Na2SiMoN4 in I-4 | mBJ+SOC | calculated minimum vertical band gap 3.155 eV
chalcopyrite AlCuS2, +1% biaxial strain in the (001) plane, other dimensions held | WC | calculated minimum vertical band gap 1.965 eV; vs expt.: unstrained AlCuS2 (chalcopyrite, I-42d): band gap 3.5 eV